First-principles data

* monoclinic Ba₄Zn₂BiSb₃ (space group Cm): DFT-HSE06 energy of mixing ΔE_mix (reference states: Ba₂ZnBi₂ and Ba₂ZnSb₂, both in space group Cmc21) 0.050 meV atom⁻¹